Computed values

## Rb₂NaScI₆ in Fm3̄m, #225
r2SCAN+rVV10 results
maximum eigenvalue of the hole effective-mass tensor: 1.19 m_e
separation ΔE between the top valence band and the next lower band at the hole band edge: 0.00 eV
smallest splitting between the lowest and next conduction bands near the conduction band minimum: 0.00 eV
minimum VB1–VB2 splitting over states near the VBM: 0.00 eV
energy separation between the CBM and the opposite-spin conduction band edge: 0.00 eV
energy separation between the VBM and the opposite-spin valence band edge: 0.00 eV

## Sr₃Au₂O₆ in Pmmm, #47
an optimally tuned hybrid with spin-orbit coupling results
theoretical bandgap: 4.04 eV

## LiGa₂ in P6/mmm, #191
PBE results
density: 4.64 g cm⁻³
E_hull (compound itself excluded from the hull): 10 meV atom⁻¹
cohesion energy: 2.52 eV atom⁻¹
density of states at the Fermi level: 0.26 per eV per atom

## ThCl₄ in I4₁/amd, #141
r2SCAN+rVV10 results
total magnetic moment per atom: 0.00 μB per atom

## HfGeO₄ in I4₁/amd, #141
HSE06 results
theoretical lowest direct bandgap: 6.30 eV
density: 7.52 g cm⁻³
E_hull (compound itself excluded from the hull): 10 meV atom⁻¹

## Cs₂ZnBr₄ in Pnma, #62
r2SCAN, of the electrons alone, at long wavelengths results
double refraction: 0.014
refractive index (RI): 1.703

## TiCu₂Be₃ in P6/mmm, #191
PBEsol results
cell volume per atom: 10.6 Å3/atom

## Na₂ZnSiSe₄ in Pc, #7
r²SCAN results
r2SCAN starting-point direct band gap: 2.88 eV